Computed values

brookite (TiO2), [010]–[001] shear strain: +2.25% by CHGNet 0.3.0 (machine-learned potential) => E(ε) − E(0) 0.832 meV atom⁻¹, shear stress 1.161 GPa
orthorhombic Sc2O3 (Pbca, No. 61), biaxially strained by +2.4% in the (100) plane by HSE06 hybrid DFT => a 5.230 Å, unit-cell parameter b 5.684 Å, lattice constant c 15.83 Å, mass density 3.892 g cm⁻³, mean NN distance 2.060 Å, min. O–1NN distance 2.052 Å [experimental value: unstrained Sc2O3 (cubic, Ia-3): density = 3860 kg/m³]